Computed values

| Crystal | Symmetry | Method | Result |
|---|---|---|---|
| CaCuF$_{5}$ | C2/c | r²SCAN | elastic constant C$_{11}$ 167 GPa; elastic constant C$_{12}$ 15.9 GPa; elastic constant C$_{13}$ 57.9 GPa; elastic constant C$_{22}$ 133 GPa; elastic constant C$_{23}$ 49.5 GPa; elastic constant C$_{33}$ 123 GPa |
| Pd$_{3}$Se$_{8}$ | R$\bar{3}$ | r²SCAN | elastic constant C$_{15}$ 0.6 GPa |
| BaRh2In2 | C2/m | r²SCAN | elastic constant C$_{44}$ 37.3 GPa; elastic constant C$_{55}$ 28.7 GPa; elastic constant C$_{66}$ 21.9 GPa; elastic constant C$_{15}$ -9.8 GPa; elastic constant C$_{25}$ -5.2 GPa; elastic constant C$_{35}$ -15.3 GPa |
| Bi2PdO4 | P4/ncc | r²SCAN | elastic constant C$_{11}$ 68.7 GPa; elastic constant C$_{12}$ 55.2 GPa; elastic constant C$_{13}$ 36.3 GPa; elastic constant C$_{33}$ 106 GPa; elastic constant C$_{44}$ 18.9 GPa; elastic constant C$_{66}$ 64.8 GPa |